DFT results

* Co4 cluster adsorbed on the clean (1̄11) surface of monoclinic ZrO₂, lowest heaped or upright form: r²SCAN+rVV10 shortest Co-Co distance within the cluster 2.22 Å, shortest distance to a surface O atom 1.91 Å, net Bader charge on the cluster 0.52 e, net Hirshfeld spin moment on the cluster 6.4 μB, adhesion energy against the free cluster frozen in this shape (positive if bound) 5.43 eV